Simulation summary

1. 3-hexyne adsorbed on bare TiN(100), molecularly adsorbed at 0.86 per nm²: rev-vdW-DF2 (remark: the same calculation in r2SCAN+rVV10 missed its lab check; a bond of the surface opens) E_ads (negative for stable adsorption) -0.72 eV
2. atomic S adsorbed on bare anatase TiO2(101), surface coverage 0.86 /nm²: ωB97M-V//r2SCAN+rVV10 (remark: not checked against measurements) E_ads (negative for stable adsorption) -1.65 eV
3. SiMeCl3 adsorbed on fluorinated monoclinic HfO2(-111), with 18.3 F per nm², molecularly adsorbed at 0.76 per nm²: ωB97M-V//r2SCAN+rVV10 (remark: not checked against measurements; the surface is metastable, as it has a lower form) E_ads (negative for stable adsorption) -0.57 eV
4. Hf(NEtMe)4 adsorbed on α-cristobalite SiO2(101) with 4.9 Si-CH3 per nm², molecularly adsorbed at 0.61 per nm²: ωB97M-V//r2SCAN+rVV10 (remark: not checked against measurements) E_ads (negative for stable adsorption) -0.77 eV
5. CN on the hydroxylated (0001) face of alpha-phase Al2O3 bearing 15.3 bridging OH nm⁻², molecularly adsorbed at 0.73 per nm²: ωB97M-V//r2SCAN+rVV10 (remark: not checked against measurements) E_ads (negative for stable adsorption) -1.17 eV
6. atomic Cl adsorbed on Si(111), with one CH3 on each top Si atom, surface coverage 0.87 /nm²: RPBE-D3//r2SCAN+rVV10 (remark: not checked against measurements; the gap nearly closes, so it's sensitive to the cell and method) E_ads (negative for stable adsorption) -1.15 eV, E_ads (vs. ½ Cl2) 0.14 eV
7. NHNH adsorbed on Ir(111): RPBE//rev-vdW-DF2 (remark: the same calculation in rev-vdW-DF2 missed its lab check) adsorption energy (negative values indicate binding) -1.29 eV, formation energy w.r.t. NH3(g) + H2(g) 1.96 eV